{"formula": "MoF6 on the (110) surface of molybdenum precovered with 10.7 CO species per nm²", "case": "in-plane cell area 1.12 nm²", "xc": "rev-vdW-DF2", "net Bader charge on the adsorbate [e]": -0.93, "work function change on adsorption [eV]": 0.09, "highest harmonic wavenumber of the adsorbate [cm-1]": 700}
{"formula": "CH3O adsorbed on Ir(111) precovered with 9.7 O per nm²", "case": "1.03 nm² cell", "xc": "rev-vdW-DF2", "remark": "the layer rearranges into a higher form than its reference, and a lower one may exist; the search may have missed a lower arrangement of the layer", "net Bader charge on the adsorbate [e]": -0.29, "work function change on adsorption [eV]": -0.33, "highest harmonic wavenumber of the adsorbate [cm-1]": 2979}